Simulation summary

* NiCo2Si6 (No. 139), (100) plane strained biaxially by +2%, remaining dimensions unchanged: GFN1-xTB (tight binding) E(ε) − E(0) 9.477 meV/atom, average in-plane stress (tensile positive) 5.055 GPa
* ordered Ge0.125Si0.875 (No. 160), under biaxial strain of +1% in the (0001) plane: Tersoff (force field) E(ε) − E(0) 2.621 meV/atom, average in-plane stress (tensile positive) 2.045 GPa
* Au2Ag2OSe (No. 38): SevenNet-0 (machine-learned potential) volume 21.6 Å³/atom
* GaAuIn2P4 (No. 25), under biaxial strain of -1.2% in the (100) plane: PBEsol density of states N(E) averaged over approximately EF ± 0.2 eV 0.364 states/eV per atom, E(ε) − E(0) 2.900 meV/atom, average in-plane stress (tensile positive) -1.540 GPa
* CuLaOTe (No. 129): PBE directional harmonic mean hole mass ⟨1/mh*⟩⁻¹ 0.447 m_0
* Ge2Si (C2/m): PET-MAD-S 1.6 (machine-learned potential) (remark: without LO-TO splitting) highest optical phonon frequency at Γ 457 cm⁻¹
* LiAgS (No. 63), under biaxial strain of +1% in the (010) plane: LDA longest Li bond length in the first coordination shell 2.406 angstrom, out-of-plane strain normal to (010) -0.729 %
* Y2LuO4Cl (No. 123), pressurized to 3 GPa: PBE (remark: doubtful) directional harmonic mean hole mass ⟨1/mh*⟩⁻¹ 1.148 m_0